DFT results

- cubic calcium difluoride, H(i) migration, path: the lowest for long-range travel, charge -1: PBEsol (remark: a rival form or path lies close; not checked against measurements) lowest principal value of the saddle's elastic dipole less the ground state's orientation average (positive if it expands the crystal) 0.7 eV, middle principal value of the saddle's elastic dipole less the ground state's orientation average (positive if it expands the crystal) 2.9 eV, highest principal value of the saddle's elastic dipole less the ground state's orientation average (positive if it expands the crystal) 3.6 eV
- Rh (elemental rhodium) (space group Fm-3m), free-standing 1.21 nm thick (110) film, slab of 9 atomic layers, ordered Cl adlayer (9.8 atoms/nm²) on the top surface: PBEsol on rescaled r²SCAN geometries (remark: not checked against measurements; the adsorbed atoms are so close that they probably repel and overlap) adsorption energy per Cl atom (against ½ Cl2, negative if bound, without zero-point energy) -1.65 eV
- gas-phase reaction Al(dmap)(CH3)2 → Al(CH3NCH2CH(CH3)O)(CH3)2 + CH3, dmap: 1-dimethylamino-2-propoxide: a collision-limit estimate on ωB97M(2)//PBE0-D3(BJ) with Lindemann falloff (remark: not checked against measurements) log10 of an upper bound on the rate constant in s⁻¹ (300 °C, in 100 Pa of N2) -10.9
- O2 interstitial in melt-quenched amorphous InGaZnO4 (quench rate: 270 K/ps): DD-PBE0 (remark: a learned potential made the glass; not checked against measurements, and a related check on crystals missed) standard deviation over sites beside voids of the transition level (0/-2) 0.21 eV, standard deviation over sites beside voids of the transition level (0/-1) 0.28 eV, standard deviation over sites beside voids of the transition level (-1/-2) 0.29 eV